Simulation summary

| formula | method | remark | result |
|---|---|---|---|
| the reaction cyclo[C(CHCH2)CHCHCHCHCH]* → cyclo[C(CHCH)CHCHCHCHCH]* + H* on Mo(321) | harmonic transition-state theory on rev-vdW-DF2 | this method missed its lab check on barriers | log10 of the rate constant of the forward reaction in s⁻¹ at 200 °C 6.2; log10 of the rate constant of the forward reaction in s⁻¹ at 300 °C 7.5; log10 of the rate constant of the forward reaction in s⁻¹ at 400 °C 8.4; log10 of the reverse rate constant in s⁻¹ at 300 °C, per site at unit coverages 3.8; log10 of the reactive sticking probability at 300 °C 0.0 |
| Ru(CH<sub>2</sub>CHCH<sub>2</sub>)_ads → Ru_ads + CH<sub>2</sub>CHCH<sub>2</sub>_ads on ruthenium (0001) | harmonic transition-state theory on RPBE//rev-vdW-DF2 | - | log10 of the rate constant of the forward reaction in s⁻¹ at 200 °C 1.8; log10 of the rate constant of the forward reaction in s⁻¹ at 300 °C 3.5; log10 of the rate constant of the forward reaction in s⁻¹ at 400 °C 4.7; log10 of the reverse rate constant in s⁻¹ at 300 °C, per site at unit coverages 8.4 |
| CHCHCHC* dissociation into CHCHC* and CH* on Rh(111) | harmonic transition-state theory on RPBE//rev-vdW-DF2 | - | log10 of the rate constant of the forward reaction in s⁻¹ at 200 °C 3.4; log10 of the rate constant of the forward reaction in s⁻¹ at 300 °C 5.1; log10 of the rate constant of the forward reaction in s⁻¹ at 400 °C 6.3; log10 of the reverse rate constant in s⁻¹ at 300 °C, per site at unit coverages 4.5 |
| the reaction CH2CH* → CH2* + CH* on Cu(111) | harmonic transition-state theory on rev-vdW-DF2 | this method missed its lab check on barriers | log10 of the rate constant of the forward reaction in s⁻¹ at 200 °C -3.8; log10 of the rate constant of the forward reaction in s⁻¹ at 300 °C -1.0; log10 of the rate constant of the forward reaction in s⁻¹ at 400 °C 1.1; log10 of the reverse rate constant in s⁻¹ at 300 °C, per site at unit coverages 10.7 |